According to ωB97X-D3(BJ), the gas-phase protolysis SiClI2CH3 + HI → SiClI3 + CH4 has a molar activation entropy from infinitely separated reactants along the singlet reaction path at 1 bar and 298 K of -159.8 J/(mol K) and a zero-point energy of the singlet transition state relative to the separated reactants of 3.4 kJ/mol.

At the ωB97X-D3(BJ) level, the gas-phase protolysis Rh(CH2CHCHCH2)Cp + CH3CH2OH → Rh(CH2CHCHCH2)(CH3CH2O) + CpH shows a molar activation entropy from infinitely separated reactants along the singlet reaction path at 1 bar and 298 K of -166.0 J/(mol K) and a zero-point energy of the singlet transition state relative to the separated reactants of -11.6 kJ/mol.